{"formula": "fluorine substituting for oxygen in amorphous InGaZnO4", "case": "O position with first-shell Ga at 1.85, 1.86 Å and Zn at 2.11 Å in the undefected host, E_F at the CB minimum, (1/2)F2 and (1/2)O2 as energy references", "xc": "DFT (r2SCAN)", "remark": "a learned potential made the glass; not checked against measurements; one site in one model; includes a lasting rearrangement of the glass", "formation energy (charge -1) [eV]": -0.86}
{"formula": "cyclo[C(CH(CH3)2)CHCHC(CH2)CHCH] adsorbed on Ru(0001)", "xc": "RPBE//rev-vdW-DF2", "remark": "the same calculation in rev-vdW-DF2 missed its lab check", "formation energy (against CH4(g) and H2(g)) [eV]": 9.84}
{"formula": "MoH(cyclo[CCHCHCHCH])(CO)3 adsorbed on Mo(110)", "xc": "rev-vdW-DF2", "remark": "this method missed its lab check; some starts fell apart, so it may be short-lived", "formation energy (against Mo(s), CH4(g), H2O(g) and H2(g)) [eV]": 6.57}
{"formula": "surface-bound CH2CHCH on silicon-terminated CoSi2(111)", "xc": "RPBE//rev-vdW-DF2", "remark": "the same calculation in rev-vdW-DF2 missed its lab check", "formation energy (against CH4(g) and H2(g)) [eV]": 3.79}
{"formula": "CH3CHC(ads) on TiN(100) with N/Ti termination", "xc": "RPBE//rev-vdW-DF2", "remark": "the same calculation in rev-vdW-DF2 missed its lab check", "formation energy (against CH4(g) and H2(g)) [eV]": 4.69}
{"formula": "SiHOCH(CH2N(CH3)2)(CH3) adsorbed on Ni(111)", "xc": "r2SCAN+rVV10//rev-vdW-DF2", "remark": "the same calculation in rev-vdW-DF2 missed its lab check", "formation energy (against CH4(g), NH3(g), H2O(g), SiH4(g) and H2(g)) [eV]": 1.98}
{"formula": "surface-bound CH3C(C)CH2 on aluminum-terminated RuAl(100)", "xc": "optB88-vdW//rev-vdW-DF2", "remark": "the same calculation in rev-vdW-DF2 missed its lab check", "formation energy (against CH4(g) and H2(g)) [eV]": 3.95}
{"formula": "Al(CH3CH(CH2)CH3)3I adsorbed on Al-terminated θ-CuAl2(001)", "xc": "rev-vdW-DF2", "remark": "this method missed its lab check", "formation energy (against Al(s), CH4(g), HI(g) and H2(g)) [eV]": 4.83}
{"formula": "Si adatom on Rh(111) precovered with 7.9 CO per nm²", "case": "surface cell area 1.01 nm²", "xc": "r2SCAN+rVV10//rev-vdW-DF2", "remark": "the same calculation in rev-vdW-DF2 missed its lab check on clean surfaces; the slab's lower magnetic state isn't used", "formation energy (against SiH4(g) and H2(g)) [eV]": -0.95, "change in adsorption energy from the clean surface (positive if weaker) [eV]": 0.59}
{"formula": "H adatom on Ir(111) precovered with 7.8 CH per nm²", "case": "surface cell area 1.03 nm²", "xc": "RPBE//rev-vdW-DF2", "remark": "the same calculation in rev-vdW-DF2 missed its lab check on clean surfaces", "formation energy (against H2(g)) [eV]": -0.18, "change in adsorption energy from the clean surface (positive if weaker) [eV]": 0.20}
{"formula": "Al(CH3CH(CH2)CH3)F adsorbed on Al/Ir-terminated IrAl(110)", "xc": "rev-vdW-DF2", "remark": "this method missed its lab check", "formation energy (against Al(s), CH4(g), HF(g) and H2(g)) [eV]": -0.97}
{"formula": "adsorbed SiIN(CH3)2 on Si-terminated tetragonal MoSi2(112)", "xc": "optB88-vdW//rev-vdW-DF2", "remark": "the same calculation in rev-vdW-DF2 missed its lab check; some starts fell apart, so it may be short-lived", "formation energy (against CH4(g), NH3(g), SiH4(g), HI(g) and H2(g)) [eV]": -0.61}